First-principles data

Formula	Space group	Method	Fermi-level density of states [per eV per atom]
Y2Sc2BiSb	I4mm	r2SCAN+rVV10	0.79
Ag2V3SbS6	Amm2	r2SCAN meta-GGA	0.55
LaNi2Zn9	I41/amd	r2SCAN meta-GGA	0.58
LiYCu2As2	P-3m1	r2SCAN meta-GGA	0.050
Mg3Rh3CuGa2	P-62m	r2SCAN meta-GGA	0.30
FePtSb4	P2/m	r2SCAN meta-GGA	0.23
Sc6MnSn2	P-62m	r2SCAN meta-GGA	0.69
Mg3Zn4Ga2	C2/m	r2SCAN meta-GGA	0.28
CaRh6SbAs3	P-6m2	r2SCAN meta-GGA	0.49
Sc3Cu8Zn	R3m	r2SCAN meta-GGA	0.61
Nb3Rh2Ir	P4/mmm	r2SCAN meta-GGA	0.79
Ba2MgAg4Ga3	P-4m2	r2SCAN meta-GGA	0.69